V32N3 (P2/m), (010)-oriented surface
functional: r²SCAN
E_surf: 2.92 J/m2

Ni3V2O8 (Cmce), (110) surface
functional: r²SCAN+U
E_surf: 1.06 J/m2

Sc5GeAs2 (Pnma), (011)-oriented surface
functional: r²SCAN+rVV10
E_surf: 1.42 J/m2

Y2GeO2 (I4/mmm), (101) surface
functional: r²SCAN
E_surf: 0.54 J/m2

SnZrO3 (I4/m), (100)-oriented surface
functional: r²SCAN
remark: perhaps lowered by a distortion
E_surf: 0.26 J/m2

InHf4N2 (Cmcm), (130)-oriented surface
functional: r²SCAN
E_surf: 1.50 J/m2

Sc3CrO6 (R-3), (0001) surface
functional: r²SCAN+U
remark: may be polar
E_surf: 1.75 J/m2

Al10Sr5Si14O48 (P1), (001)-oriented surface
functional: r²SCAN
E_surf: 1.26 J/m2

chalcopyrite CuBSe2, (110)-oriented surface
functional: r²SCAN
E_surf: 0.28 J/m2

MoZn3Hg8Te12 (P1), (110)-oriented surface
functional: r²SCAN+rVV10
E_surf: 0.32 J/m2

Mn2Pd3 (Cmmm), (010) surface
functional: r²SCAN
E_surf: 1.71 J/m2

LuAuGe (P63mc), (10-13) surface
functional: r²SCAN
E_surf: 1.27 J/m2

Li3Pd (Fm-3m), (111) surface
functional: r²SCAN
E_surf: 0.70 J/m2

tetragonal Mo2B (I4/mcm), (332) surface
functional: r²SCAN
E_surf: 3.26 J/m2

Y2Ge (P-62m), (11-21)-oriented surface
functional: r²SCAN
E_surf: 1.11 J/m2

Ta2ZnSr3O9 (P-3m1), (10-11)-oriented surface
functional: r²SCAN
E_surf: 1.16 J/m2

A15 V3Ge, (221)-oriented surface
functional: r²SCAN
E_surf: 2.37 J/m2

BaO4 (P-1), (02-1)-oriented surface
functional: r²SCAN
remark: perhaps lowered by a distortion
E_surf: 0.22 J/m2

HgSc3N (Pm-3m), (110)-oriented surface
functional: r²SCAN+rVV10
E_surf: 2.02 J/m2

IrMoTi2 (Fm-3m), (111)-oriented surface
functional: r²SCAN+rVV10
E_surf: 3.24 J/m2

GaBe2Hf2 (P4/mbm), (301)-oriented surface
functional: r²SCAN
E_surf: 2.31 J/m2

Sn2AuCo (P-3m1), (02-21)-oriented surface, treated as non-magnetic
functional: RPBE
E_surf: 0.79 J/m2

SrGaGe (P63/mmc), (10-13) surface
functional: r²SCAN+rVV10
E_surf: 0.83 J/m2

2H-TaSe2 (P63/mmc), (0001) surface
functional: r²SCAN+rVV10
E_surf: 0.19 J/m2

Cu4SnP10 (R3m), (11-20) surface
functional: r²SCAN+rVV10
E_surf: 1.05 J/m2

Cu2Te2Se (P-1), (1-10)-oriented surface
functional: r²SCAN
E_surf: 0.14 J/m2

Pt3Te2 (Cmcm), (021)-oriented surface
functional: r²SCAN
remark: perhaps lowered by a distortion
E_surf: 0.21 J/m2

As3Te4 (R-3m), (0001) surface
functional: DFT-LDA
E_surf: 0.24 J/m2

orthorhombic CaVO3 (Pnma), (120) surface
functional: GGA-PBEsol
E_surf: 1.13 J/m2

MoNb2Hf (Immm), (010)-oriented surface
functional: r²SCAN
E_surf: 2.27 J/m2

Rh3NiCa2 (R-3m), (0001)-oriented surface, treated as non-magnetic
functional: r²SCAN
E_surf: 1.45 J/m2

LuNi4B (P6/mmm), (20-21) surface, no spin
functional: r²SCAN
E_surf: 2.31 J/m2